Simulation summary

At the r²SCAN level, Ta on Al's site in GaAl3P4 [P-43m] (an ordered alloy) shows a nearest-neighbour Ta–P distance, charge state +1 of 2.43 Å, an off-center distance of the Ta dopant, charge state +1 of 0.01 Å, a nearest-neighbour Ta–P distance, charge state 0 of 2.45 Å and an off-center distance of the Ta dopant, charge state 0 of 0.01 Å.